Calculated properties

## In2GaB2Sb5 (Imm2)
PBE results
heat of formation: 0.22 eV per atom

## orthorhombic AlGaNSb (Pmm2)
PBEsol results
heat of formation: -0.18 eV per atom

## trigonal Al₂Rh₆Nb₃Ti (P3̄m1)
r2SCAN results
heat of formation: -0.67 eV per atom

## monoclinic GaInTe₃ (Cm)
PBE results
remark: doubtful: it includes the strain energy of another functional's geometry
heat of formation: -0.19 eV per atom